Simulation summary

When Pt2AuAg8 in C2/m is calculated with WC (remark: doubtful: it includes the strain energy of another functional's geometry), the formation energy is 0.00 eV per atom.